intermetallic Ni6In5Sn (space group R32, #155) by HSE03 => calculated band gap 0.00 eV